Calculated properties

We ran r2SCAN on r2SCAN+rVV10 geometries on a surface Hf atom (bonded to 4 O and 2 F, and to F of the adsorbate; 3.4 Å below the adsorbate-free surface's top heavy atom) beside intact adsorbed WF6 on amorphous HfO2 with 6.7 F per nm² (coverage 0.84 per nm²) (remark: one small patch, and a learned potential made the glass; the surface is metastable, as it has a lower form; a bond of the surface opens) and found that its Bader charge of Hf (ground state) is 2.72 e and its Bader charge of Hf (with the core hole, counting its charge) is 2.90 e.